Computed values

Q: What does rev-vdW-DF2 give for the dissociation of adsorbed CH₃CH₂OH into adsorbed CH₃CH₂O and H on PF₃-precovered Ir(111) (2.9 PF₃ per nm²) (simulation cell of 1.03 nm² in the surface plane)?
A: The O-H bond length in the transition state (breaking bond) is 1.45 angstrom, the magnitude of the TS imaginary frequency with the slab atoms held fixed is 901 1/cm, the total net Bader charge of the adsorbed species in the TS geometry is -0.17 e and the ΔZPE‡ (forward) is -0.22 eV.